1. Mn2P2As3BrCl2 (No. 8): r2SCAN+rVV10 (remark: doubtful: it includes the strain energy of another functional's geometry) formation energy from the elements -0.51 eV atom⁻¹
2. W3MoB8 (No. 156): DFT (PBE) (remark: doubtful: it includes the strain energy of another functional's geometry) formation energy from the elements -0.36 eV atom⁻¹
3. SnBiSbTe4 (R3m): vdW-DF-cx formation energy from the elements -0.23 eV atom⁻¹
4. Ga5P2As3 (No. 8): DFT (PBEsol) formation energy from the elements -0.35 eV atom⁻¹
5. HfZrSi2O8 (Imm2): DFT (PBEsol) formation energy from the elements -3.03 eV atom⁻¹
6. W2MoTaN4 (No. 156): SevenNet-0 (machine-learned potential) formation energy from the elements -0.47 eV atom⁻¹
7. H16AsP3F4 (No. 8): SevenNet-l3i5+D3(BJ) (machine-learned potential) formation energy from the elements -0.42 eV atom⁻¹
8. CdHg6Se2Te5 (No. 160): PBE+D3(BJ) (remark: doubtful: it includes the strain energy of another functional's geometry) formation energy from the elements -0.11 eV atom⁻¹